Computed values

The reaction Hf(OtBu)4 → Hf(OtBu)3* + OtBu* (Hf(OtBu)4 = tetrakis(tert-butoxo)hafnium) on hydroxylated monoclinic ZrO2(-111), with 4.5 bridging OH per nm² (1.33 nm² cell) was studied in optB88-vdW//r2SCAN+rVV10 (remark: not checked against measurements), where its adsorbed-product state energy with respect to the isolated reactants equals -2.05 eV.
A single vacancy (v_Si) in c-silicon (μ_tot(q = +1) = 1 μB, μ_tot(q = 0) = 0 μB) was studied in r2SCAN (remark: the spin is unsure; may be wrong, to judge by measurements; this method missed its lab check), where its charge-state transition level (+1/0) referenced to the VBM equals 0.04 eV and its charge-state transition level (+1/0) under the CBM equals 0.73 eV.
A C atom (bonded to 3 H and C; one of 4 alike) of gaseous tetraethoxohafnium (Hf(OEt)4) (isolated molecule) was studied in r2SCAN+rVV10, where its length of the C–H bond equals 1.09 Å and its d(C–C) equals 1.52 Å.
Within rev-vdW-DF2//r2SCAN+rVV10, CH3F adsorbed on a free monolayer of MoS2 (coverage 0.72 per nm², intact) (remark: not checked against measurements) is found to have an Ead (negative values indicate attraction to the surface) of -0.17 eV.
Within harmonic transition-state theory on optB88-vdW//rev-vdW-DF2, the reaction Mo(N(CH3)2)3* → Mo(N(CH3)2)2* + N(CH3)2* on Si-terminated hexagonal MoSi2(10-11) (remark: the same calculation in rev-vdW-DF2 missed its lab check on barriers; the saddle has no imaginary mode on a rigid slab) is found to have a base-10 logarithm of the forward reaction rate constant in s⁻¹ at 200 °C of 12.0, a base-10 logarithm of the forward reaction rate constant in s⁻¹ at 300 °C of 12.1, a base-10 logarithm of the forward reaction rate constant in s⁻¹ at 400 °C of 12.2 and a log10 of the reverse reaction rate per site in s⁻¹ at unit coverages and 300 °C of 2.0.
Within LDA, HfO2 in the polar orthorhombic Pca2_1 structure with La replacing 3.12% and Gd replacing 3.12% of the cations, charge-balanced by vacancies on 1.56% of the O sites (fully relaxed, one Hf30LaGdO63 SQS, lowest unconstrained polarization switching pathway found for 32 f.u.) (remark: not checked against measurements) is found to have a ferroelectric switching energy barrier of 44.7 meV per formula unit.
Within PBEsol, bromine at an interstitial site (Br_i) in monoclinic hafnia (at the energy minimum of the migration path) (remark: a rival form or path lies close; not checked against measurements) is found to have a trace of the relaxation volume tensor for q = +1, EF at the VBM of 24.1 Å³ and a relaxation volume at charge +1, Fermi level at the bottom of the conduction band of 25.6 Å³.
A Ga atom (bonded to 4 O; 3.89 Å from the defect) (the higher in shift of 2 such) at an O vacancy holding two H (charge 0; as two H on metals; the missing O was bonded to 4 In; nearest metals In at 1.9 Å, In at 2.2 Å, In at 2.4 Å, In at 2.4 Å and Ga at 3.4 Å) in amorphous 3:1:2 indium-gallium-zinc oxide was studied in r2SCAN (remark: not checked against measurements; a learned potential made the glass; with the core hole its sign may differ), where its Ga 1s XPS binding energy shift (initial-state approximation) referenced to the mean of all Ga sites in the defect-free film equals -0.05 eV and its ΔEB(Ga 1s, initial state) with respect to the same site in the defect-free cell equals -0.04 eV.
An In atom (bonded to 5 O; 2.82 Å from the defect) at interstitial H (charge -1; as H on metal; nearest metals In at 2.0 Å, In at 2.0 Å, In at 2.6 Å, In at 2.8 Å and In at 3.4 Å) in am-In2O3 was studied in r2SCAN (remark: not checked against measurements; a learned potential made the glass; usually not the lowest form at this charge; without the cell's charged background, about 0.2 eV higher per unit of positive charge; with the core hole its sign may differ), where its In 1s XPS binding energy shift (initial-state approximation) referenced to the mean of all In sites in the defect-free film equals 0.10 eV and its ΔEB(In 1s, initial state) with respect to the same site in the defect-free cell equals 0.06 eV.
Within B2GP-PLYP-D3(BJ)//ωB97X-D3(BJ), the AlCl + H⁻ channel of DEA to gaseous AlHCl (remark: not checked against measurements) is found to have a thermodynamic threshold (T = 0 K) of 0.96 eV.
the W adatom on the bcc W(321) surface (unreconstructed surface) was studied in PBEsol + transition-state theory with r2SCAN vibrations (remark: the same calculation in r2SCAN missed its lab check; a lower path may exist), where its log10 D_defect (cm²/s) at 300 °C, ⊥ [-111] equals -21.4, its log10 of the in-plane surface mass-transfer diffusivity δD perpendicular to [-111] in cm³/s at 100 °C equals -50.4, its log10 of the in-plane surface mass-transfer diffusivity δD perpendicular to [-111] in cm³/s at 300 °C equals -35.9 and its log10 of the in-plane surface mass-transfer diffusivity δD perpendicular to [-111] in cm³/s at 400 °C equals -31.9.
the reaction Sc(MeCp)3(g) + 3 [Al(CH3)2Cl]2(g) → Al3Sc(s) + 3 Al(CH3)Cl2(g) + 9/2 cyclo[C(CH2)CHCHCHCH](g) + 21/2 H2(g) was studied in ωB97M(2) with measured sublimation enthalpies and rev-vdW-DF2's formation energy of the solid (remark: the same calculation in ωB97M-V missed its lab check), where its ΔH(298 K) of reaction equals 15.62 eV.
Within transition-state theory on r2SCAN+rVV10, the reaction N-H* + Hf(OtBu)4 → N-Hf(OtBu)3* + tBuOH (Hf(OtBu)4 = tetrakis(tert-butoxo)hafnium) at a full inhibitor layer of acetylacetone (enol) (bound by Hacac + NH2* → C5H7O2* + NH3; 3.4 per nm²), less one molecule per cell, on amorphous Si3N4 with 4.3 NH2 and 4.3 NH per nm² (1.16 nm² cell, gas at 10 Pa) (remark: not checked against measurements; a higher saddle may lie on the way; crowded by its periodic images; its edge-sharing tetrahedra may be unusually reactive; one patch of a glass that a learned potential made; the slab has a lower form; with estimated vibrations) is found to have an Arrhenius activation energy of the reaction from the adsorbed state at 250 °C of 4.01 eV, a log10(A / s⁻¹) for the reaction from the adsorbed state at 250 °C of 13.1 and a log10 of the rate constant from the adsorbed state in s⁻¹ at 250 °C of -25.6.
Within RPBE on rescaled r2SCAN geometries, the complex of two phosphorus atoms replacing two copper atoms in Cu (copper) (Fm-3m) (cell with 108 lattice sites, actual separation 3.71 Å, nominal site separation 3.57 Å, 4 mutual host neighbours) (remark: the same calculation in r2SCAN missed its lab check on indium's pairs in Cu and Ag) is found to have an E_bind (> 0 attractive, < 0 repulsive) of 0.040 eV.
Within DD-r2SCAN, Nb on Si's site in α-quartz SiO2 (P3221) (in its lowest form at each charge) (remark: the supercell may bias an open shell's anisotropy; not checked against measurements) is found to have a formation energy sensitivity to equibiaxial tensile strain in the (001) plane for the defect with charge 0, ∂E_form/∂ε of -40 meV/%, a dE_f/dε for uniaxial stress ∥ [100] (ε > 0 in tension, q = 0, min. over orientations) of -35 meV/% and a maximum ∂E_form/∂ε over orientations, uniaxial tension along [100] with lateral relaxation, charge state 0 of 16 meV/%.
dissociative electron attachment to gas-phase WCl(OH) forming OH⁻ and WCl was studied in CCSD(T)//ωB97X-D3(BJ) (remark: not checked against measurements; a ground state's spin is unsure), where its thermodynamic threshold (T = 0 K) equals 3.33 eV.
Within RPBE//r2SCAN+rVV10, the etch step *NbCl2 + *Cl → NbCl3(g) (the Nb is an adatom, and takes Cl from the terrace) on Nb(110) with a terrace Cl coverage of 0.8 nm⁻² (A = 1.23 nm² per surface cell) (remark: not checked against measurements) is found to have an E_rxn to the adsorbed product state of 0.46 eV and an energy change to the adsorbed product in its lowest-energy binding mode found of 0.47 eV.
Within DD-r2SCAN, As migration by the vacancy mechanism in wurtzite AlN (P63mc) (path: the lowest for long-range travel within one plane, on N's site, paired with a vacancy of N, charge +1) (remark: a rival form or path lies close; not checked against measurements) is found to have a minimum eigenvalue of ΔPij = Pij(saddle) − ⟨Pij(ground state)⟩, averaged over orientations, P being the elastic dipole tensor (positive for expansion) of -2.0 eV, a ΔP2 (ΔP1 ≤ ΔP2 ≤ ΔP3), principal values of the saddle-point elastic dipole minus the orientation-averaged ground-state dipole, positive = expansive of 2.1 eV and a largest principal value of the saddle-point elastic dipole tensor relative to the orientationally averaged ground-state dipole tensor (positive for lattice expansion) of 19.7 eV.
a neutral Sn atom interacting with a neutral Lu atom in vacuum (energies in the center-of-mass system, collision at zero impact parameter, lowest state found) was studied in scalar-relativistic LDA (remark: not checked against measurements), where its distance of closest approach at 1000 eV equals 0.730 Å and its distance of closest approach at 3000 eV equals 0.538 Å.
Within r2SCAN+rVV10, wz-AlN:Mg,V with 33.3% Mg and 16.7% V as percentages of all cation sites (zero stress, one Al24Mg16V8N48 special quasirandom structure (SQS)) is found to have an ECN(Al) of 3.8, an average bond distance of Al to its bonded neighbors of 1.891 Å, an ECN(V) of 3.8, an average bond distance of V to its bonded neighbors of 1.819 Å, an ECN(Mg) of 3.8 and an average bond distance of Mg to its bonded neighbors of 2.035 Å.
An O atom (neighbours Ga at 1.92 Å (which has 4 O), In at 2.17 Å (5 O), In at 2.22 Å (6 O), In at 2.47 Å (6 O)) in amorphous In-Ga-Zn oxide (In:Ga:Zn = 1:3:2) (defect-free, quenched sample 1, 1 eV broadening, energy scale calibrated to ZnO's measured peak) was studied in r2SCAN with a full core hole (remark: such values missed their lab check; a learned potential made the glass), where its oxygen K-edge photoabsorption onset (defined by σ reaching 0.25 Mb) equals 531.93 eV, its O K-edge XAS centroid (528–548 eV) equals 538.39 eV, its position of the 1st of 3 absorption peaks at the O K edge equals 533.7 eV, its photon energy of O K-edge absorption peak 2 of 3 equals 537.9 eV and its position of the 3rd of 3 oxygen K-edge X-ray absorption peaks equals 539.7 eV.
Within r2SCAN+rVV10//rev-vdW-DF2, the reaction CH2C(O)O* → CHC(O)O* + H* on Rh(211) (remark: the same calculation in rev-vdW-DF2 missed its lab check; the slab's lower magnetic state isn't used) is found to have a barrier height from the adsorbed reactant to the transition state of 0.72 eV.
the gas-phase ligand exchange RhCp(CO)2 + AlCl3 → RhCl(CO)2 + AlCpCl2 was studied in ωB97X-D3(BJ), where its entropy change of the reaction at 298 K and 1 bar equals 25.7 J/(mol K) and its zero-point energy correction to the reaction enthalpy equals -0.8 kJ mol⁻¹.
the gas-phase silylation RuCl2(CO)3 + SiH4 → Ru(SiH3)Cl(CO)3 + HCl was studied in ωB97X-D3(BJ), where its r(Ru–Cl) of the reacting bond in the first reactant equals 2.31 Å, its Mayer bond order (MBO) of the reactive Ru–Cl bond in the first reactant equals 0.95, its Ru Hirshfeld charge (first reactant) equals 0.39 e, its reacting H-Si bond distance in reactant 2 equals 1.48 Å and its Mayer's bond order for the reacting hydrogen-silicon bond in the second-listed reactant equals 0.96.